{"compound": "monoclinic HfO2", "space_group": "P21/c", "system": "Al on Hf's site next to W on Hf's site, charge -1, spin 1, about C1 symmetry, nucleus: Al with 6 O at 1.85 to 2.12 Å, part of the defect, 3.35 Å from the atom with the most spin", "method": "PBEsol on HSE06 geometries", "∫(ρ↑ − ρ↓) dV over the atom's Voronoi cell [electrons]": 0.011}
{"compound": "hydroxylated α-cristobalite SiO2(101) (single silanols, 4.9 OH/nm²)", "system": "band of the O-H stretch of OH bonded to Si (one mode per cell) at the reacting site after the step O-SiMe3* + SiCl4 → O-SiCl3* + SiMe3Cl (earlier: SiMe3(NMe2) binds at O-H and loses NMe2 as HNMe2), 1.6 nm² cell", "method": "r²SCAN+rVV10", "remark": "the product may have lower forms", "average length of the stretching bonds [Å]": 0.960, "k_∥ (Cartesian, interatomic, along the bond) [eV/Å²]": 50.4}
{"compound": "amorphous indium gallium oxide with an atomic In:Ga ratio of 1:5", "system": "O atom (neighbours Ga at 1.84 Å (which has 4 O), Ga at 1.88 Å (5 O), Ga at 2.07 Å (5 O)), defect-free, quenched sample 1, 1 eV broadening, energy scale calibrated to ZnO's measured peak", "method": "LAK with a full core hole on r²SCAN geometries", "remark": "such values missed their lab check; a learned potential made the glass", "X-ray absorption peak energy E_p (O K edge, 5th of 5 peaks) [eV]": 544.8}
{"compound": "diffusion of the interstitial N along the coincidence interface of Al3Sc(111) with O-terminated α-quartz SiO2(0001)", "system": "matched at 3:4 surface cells, rotated by 30°, SiO2 strained by 1.7% and 1.7%", "method": "RPBE", "remark": "the same calculation in r2SCAN missed its lab check; an idealized interface; a lower structure may exist", "ΔE_m ([10-1]) [eV]": 1.58, "ΔE_m ([-12-1]) [eV]": 1.58, "lowest-direction migration energy relative to bulk [eV]": 0.67, "migration barrier in the easiest direction minus the bulk's, plus the segregation energy [eV]": -1.02}
{"compound": "decomposition of TiCl4* to TiCl3* + Cl* over aluminum-terminated Al3Ti(110) with preadsorbed titanium (17.9 atoms/nm²)", "system": "1.4 nm² cell", "method": "rev-vdW-DF2", "remark": "this method missed its lab check on clean surfaces' barriers; the surface itself rearranges; the program warned about an electronic state; it may split as it lands", "intrinsic activation energy of the surface step, from the adsorbed reactant [eV]": 0.02}
{"compound": "the reaction CH3CH2CH2* → CH3CH2CH* + H* on Al-terminated Ni2Al3(10-11)", "method": "r²SCAN+rVV10//rev-vdW-DF2", "remark": "the same calculation in rev-vdW-DF2 missed its lab check", "intrinsic activation energy of the surface step, from the adsorbed reactant [eV]": 1.48}
{"compound": "WS2, 6 layers, AbA CaC AbA BcB CaC AbA stacking", "system": "sites lettered from the bottom, anions in capitals", "method": "r²SCAN+rVV10", "remark": "not checked against measurements", "⟨φ⟩_2 − ⟨φ⟩_1 (layer averages of the electrostatic potential at the atoms, numbered from the lowest layer) [mV]": 60.3, "net electron transfer from layer 1 to the overlying layer 2 [×10¹² cm⁻²]": -1.72, "⟨φ⟩_3 − ⟨φ⟩_2 (layer averages of the electrostatic potential at the atoms, numbered from the lowest layer) [mV]": -54.5, "net electron transfer from layer 2 to the overlying layer 3 [×10¹² cm⁻²]": 1.71, "⟨φ⟩_4 − ⟨φ⟩_3 (layer averages of the electrostatic potential at the atoms, numbered from the lowest layer) [mV]": -55.2, "net electron transfer from layer 3 to the overlying layer 4 [×10¹² cm⁻²]": 1.70}
{"compound": "a 3-atom Pd cluster on Al(111)", "system": "lowest form found, unreacted with the surface", "method": "RPBE", "remark": "the same calculation in r2SCAN+rVV10 missed its lab check", "island binding energy per atom with respect to well-separated adatoms (> 0 if bound) [eV]": 0.07, "ΔE for detaching one adatom to infinite separation on the surface [eV]": 0.13, "per-atom atomisation energy of the adsorbed cluster into gas-phase atoms, leaving the clean slab [eV]": 3.78}
{"compound": "CH3CH2OH adsorbed on the (0001) surface of ruthenium precovered with 1.3 hfac per nm²", "system": "1.59 nm² cell, hfac: hexafluoroacetylacetonate", "method": "r²SCAN+rVV10//rev-vdW-DF2", "remark": "the same calculation in rev-vdW-DF2 missed its lab check on clean surfaces; the clean surface's cell may differ in width", "ΔE_ads relative to the clean surface (positive = weaker adsorption) [eV]": -0.48}
{"compound": "reactant complex of the gas-phase ligand exchange Ni(tmeda)Cl2 + SiH3N(CH3)2 → Ni(N(CH3)2)(tmeda)Cl + SiH3Cl", "system": "triplet; tmeda: tetramethylethylenediamine", "method": "ωB97X-D3(BJ)", "r_Si–Cl (bond formed during the reaction) [Å]": 2.95, "MBO(Si–Cl) for the bond formed during the reaction": 0.16}
{"compound": "O vacancy with added S near the interface of Al2O3 on cation-terminated In0.5Ga0.5As(001)", "system": "0.1 Å into the In0.5Ga0.5As from interface 1, the upper cation-terminated (001) face of In0.5Ga0.5As against Al2O3", "method": "HSE", "remark": "one site in one model; shallow levels aren't counted; includes a wider rearrangement of the stack", "equilibrium defect charge state across the full band gap of In0.5Ga0.5As [e]": 0.00}
{"compound": "reaction SiH2Cl2* → SiH2Cl* + Cl* on Ni-terminated δ-Ni2Si(100) (axes b < a < c) precovered with 5.7 CO per nm²", "system": "1.05 nm² cell", "method": "RPBE//rev-vdW-DF2", "remark": "not checked against measurements; the layer rearranges into a higher form than its reference, and a lower one may exist; an adsorbed state may be short-lived", "ΔE of reaction with adsorbates at infinite separation [eV]": 0.07}
{"compound": "NbB2", "space_group": "P6/mmm", "system": "Ag_i migration", "method": "r²SCAN", "q_Bader(Ag) at the transition state [e]": -0.30, "local magnetic moment on Ag in the transition state [μ_B]": 0, "relaxation volume ΔV_rel at the transition state [Å3]": 27.1, "shortest Ag–B separation in the transition-state geometry [Å]": 2.04, "shortest Ag–Nb separation in the transition-state geometry [Å]": 2.27}
{"compound": "Al3YN4", "space_group": "Cm", "system": "Li atom occupying an Al lattice site, an ordered alloy, on the 2a site with 4 N neighbours at a mean 1.95 Å", "method": "r²SCAN", "remark": "this charge state isn't settled", "nearest-neighbour Li–N distance, charge state +2 [Å]": 1.97, "displacement of Li from the lattice site in charge state +2 [Å]": 0.71, "nearest-neighbour Li–N distance, charge state +1 [Å]": 2.01, "displacement of Li from the lattice site in charge state +1 [Å]": 0.55}
{"compound": "rhombohedral AlLaO3", "system": "O monovacancy, net spin 1 μB at charge +1 and 0 μB at charge 0", "method": "HSE", "(1+/0) level relative to the valence band maximum [eV]": 3.92, "(1+/0) level's depth below the conduction band minimum [eV]": 1.55}
{"compound": "TiN", "space_group": "Fm-3m", "system": "(112) surface, unreconstructed, vicinal to Ti-ended (111), lowest-energy edge termination in PBEsol at midway chemical potentials, whose least coordinated atom is N with 3 neighbours, with 1.3 more N atoms per period than the crystal and its terraces would have", "method": "RPBE on rescaled PBEsol geometries", "remark": "not checked against measurements", "workfunction [eV]": 3.78, "experimental value": "TiN (Fm-3m): work function 4.6 eV"}
{"compound": "amorphous oxide with a metal composition of In:Ga:Zn = 5:1:6", "system": "O atom (bonded to 1 In and 3 Zn; 3.94 Å from the defect) at interstitial H (charge -1; as H on metal; nearest metals Zn at 1.6 Å, In at 2.0 Å, Zn at 2.4 Å, Zn at 2.6 Å and Zn at 3.2 Å)", "method": "r²SCAN", "remark": "not checked against measurements; a learned potential made the glass; usually not the lowest form at this charge; includes a lasting rearrangement of the glass; without the cell's charged background, about 0.2 eV higher per unit of positive charge; with the core hole its sign may differ", "O 1s BE shift (initial state only) vs. mean O BE of the defect-free film [eV]": -0.28, "ΔE_B(O 1s, initial state) with respect to the same site in the defect-free cell [eV]": -0.03}
{"compound": "WN", "space_group": "Pm-3m", "system": "Na atom occupying a W lattice site, rich limits set by the pure elements or spontaneous vacancies, ignoring other compounds", "method": "optB86b-vdW on r²SCAN geometries", "remark": "not checked against measurements", "defect formation energy of dissolved Na, W-rich chemical potentials, bulk Na reference [eV]": 3.58, "defect formation energy of dissolved Na, N-rich chemical potentials, bulk Na reference [eV]": 2.50}
{"compound": "amorphous In2O3 (a-In2O3)", "system": "O atom (bonded to 3 In; 3.79 Å from the defect) at interstitial H (charge -1; as H on metal; nearest metals In at 1.8 Å, In at 2.0 Å, In at 2.9 Å, In at 3.1 Å and In at 3.1 Å)", "method": "HSE06 on r²SCAN geometries", "remark": "such values missed their lab check; a learned potential made the glass; usually not the lowest form at this charge; includes a lasting rearrangement of the glass", "electric quadrupole coupling constant C_Q of the O-17 nucleus [MHz]": -3.58}
{"compound": "cubic BAs", "space_group": "F-43m", "system": "interstitial Mo, neutral, 1e20 defects/cm³", "method": "HSE06 (partly with r²SCAN force constants) + T-matrix and Boltzmann transport", "remark": "the same calculation in r2SCAN missed its lab check; from a small supercell, whose images affect the defect strongly", "lattice thermal conductivity (LTC) at T = 200 K [W/m·K]": 123, "lattice thermal conductivity (LTC) at T = 400 K [W/m·K]": 75.8, "lattice thermal conductivity (LTC) at T = 600 K [W/m·K]": 60.5}
{"compound": "amorphous oxide with a metal composition of In:Ga:Zn = 1:3:2", "system": "O atom (neighbours Ga at 1.83 Å (which has 4 O), Zn at 2.03 Å (5 O), In at 2.14 Å (5 O)), defect-free, quenched sample 6, 1 eV broadening, energy scale calibrated to ZnO's measured peak", "method": "r²SCAN with half a core hole", "remark": "not checked against measurements; a learned potential made the glass", "X-ray absorption cross-section σ at O K-edge peak 1 of 4 [Mb]": 0.88, "oxygen K-edge photoabsorption cross section at peak 2 of 4 [Mb]": 0.96, "oxygen K-edge X-ray absorption cross section at peak 3 of 4 [Mb]": 0.92, "O K-edge XAS peak cross-section (peak 4 of 4) [Mb]": 0.73}
{"compound": "beta-Ga2O3", "space_group": "C2/m", "system": "Li on Ga's site next to interstitial H, charge +1, spin 1, on the Ga site with 4 O at a mean 1.84 Å, about Cs symmetry, nucleus: Ga with 4 O at 1.82 to 1.85 Å, 3.25 Å from the atom with the most spin", "method": "HSE", "remark": "the isotropic part lacks core polarization", "⁶⁹Ga isotropic hyperfine coupling [MHz]": -20.9, "⁶⁹Ga anisotropic hyperfine parameter b (A∥ = a + 2b) [MHz]": 0.43}
{"compound": "BP", "space_group": "F-43m", "system": "in tension along [100], other stresses relaxed", "method": "GGA-PBEsol", "remark": "not checked against measurements; in r2SCAN an instability sets in before the peak", "engineering tensile strain at peak stress [%]": 35}
{"compound": "SiH3Cl* → SiH2Cl* + H* on Ni/Si-terminated NiSi(111) with 1.9 Me-amd per nm²", "system": "1.54 nm² cell, Me-amd: N,N'-dimethylacetamidinate", "method": "harmonic transition-state theory on optB88-vdW//rev-vdW-DF2", "remark": "the same calculation in rev-vdW-DF2 missed its lab check on clean surfaces' barriers; the layer rearranges into a higher form than its reference, and a lower one may exist; the search may have missed a lower arrangement of the layer; the barrier may be too low, as DFT didn't follow the whole path; getting through the layer probably has a higher barrier", "log10(k_rev/s⁻¹) at 300 °C, per site at unit coverages": 1.8, "log10(s_r) at 300 °C, with s_r the reactive sticking coefficient without blocking by the layer": -0.6}
{"compound": "Ir(C2H4)2Cp adsorbed on Ir(100)", "method": "rev-vdW-DF2", "adsorption zero-point energy difference, adsorbed minus free state [eV]": -0.08, "q_ads (Bader) [e]": 0.14, "ΔΦ upon adsorption (1 adsorbate per 1.86 nm²) [eV]": -1.26, "maximum harmonic vibrational wavenumber of the adsorbate [1/cm]": 3111}
{"compound": "the aqueous cleavage of the Si-H bond of SiH-H on an edge of a ten-atom cage cut from silicon and capped with H, as on a (100) face (a cluster model of silicon) by HF with H3O⁺", "system": "3 further explicit waters, etchant at 1 mol/L, its parts already together, direct path with no adduct", "method": "B3LYP-D4/C-PCM", "remark": "this method missed its lab check", "free energy rise between the two structures that determine the ωB97M-V barrier (25 °C) [kJ mol⁻¹]": 119.8}
{"compound": "amorphous indium zinc oxide with an atomic In:Zn ratio of 1:1", "system": "O atom (bonded to 3 In and 1 Zn; 3.89 Å from the defect) at an O vacancy holding one H (charge +1; as H on metal; the missing O was bonded to 1 In and 3 Zn; nearest metals Zn at 2.0 Å, In at 2.2 Å, Zn at 2.3 Å, In at 3.0 Å and Zn at 3.1 Å)", "method": "r²SCAN", "remark": "such values missed their lab check; a learned potential made the glass; includes a lasting rearrangement of the glass", "electric quadrupole coupling constant C_Q of the O-17 nucleus [MHz]": -2.91, "EFG tensor asymmetry": 0.70}
{"compound": "Si(100)-(2×1), with one I on each dimer atom", "system": "etch step (*Si)2(*SiI)SiI + NH3(g) → (*Si)2(*SiI)Si(NH2) + HI(g) (NH3 replacing I), 1.18 nm² cell", "method": "transition-state theory on rev-vdW-DF2//r²SCAN+rVV10", "remark": "r2SCAN+rVV10 missed its lab check on barriers; a higher saddle may lie on the way; includes the strain of a crowded layer", "decadic logarithm of the barrier-crossing frequency per vacant site in s⁻¹ from the gas at 1 Torr and 25 °C": -8.2, "decadic logarithm of the barrier-crossing frequency per vacant site in s⁻¹ from the gas at 1 Torr and 250 °C": -4.0, "decadic logarithm of the barrier-crossing frequency per vacant site in s⁻¹ from the gas at 1 Torr and 600 °C": -1.6, "log₁₀[k(25 °C)/s⁻¹] for reaction from the adsorbed complex": -2.3, "log₁₀[k(250 °C)/s⁻¹] for reaction from the adsorbed complex": 2.5}
{"compound": "amorphous oxide with a metal composition of In:Ga:Zn = 1:3:6", "system": "O atom (bonded to 2 In and 2 Zn at 1.95 to 2.27 Å), defect-free, quenched sample 6", "method": "r²SCAN", "remark": "such values missed their lab check; a learned potential made the glass", "electric quadrupole coupling constant C_Q of the O-17 nucleus [MHz]": -2.51, "EFG tensor asymmetry": 0.35}
{"compound": "amorphous In-Ga oxide (In:Ga = 3:1)", "system": "O atom (bonded to 1 In and 2 Ga; 3.21 Å from the defect) at an O vacancy (charge 0; the missing O was bonded to 3 In; nearest metals In at 1.6 Å, In at 2.2 Å, In at 2.6 Å, In at 2.8 Å and Ga at 3.0 Å)", "method": "LAK on r²SCAN geometries", "remark": "such values missed their lab check; a learned potential made the glass", "electric quadrupole coupling constant C_Q of the O-17 nucleus [MHz]": 4.79}
{"compound": "α-Al2O3(0001) (hydroxylated, bridging OH: 15.3 nm⁻²)", "system": "band of the bend of OH bonded to three Al (the higher in wavenumber of 2 such; one mode per cell) at the reacting site after the step O-SiMe3* + Al2Me6 → O-Al2Me5* + SiMe4 (earlier: SiMe3(NMe2) binds at O-H and loses NMe2 as HNMe2), 1.4 nm² cell", "method": "rev-vdW-DF2", "remark": "such values missed their lab check in r2SCAN+rVV10; the product may have lower forms", "band position (harmonic approximation) [1/cm]": 1254}
{"compound": "H-loss step CH3CH2CH2CH2* → CH3CH2CH2CH* + H* on the ScSi(010) slab (Sc/Si-terminated, bulk cell edges c < a < b)", "method": "r²SCAN+rVV10//rev-vdW-DF2", "remark": "not checked against measurements", "ΔE of reaction with adsorbates at infinite separation [eV]": 0.77}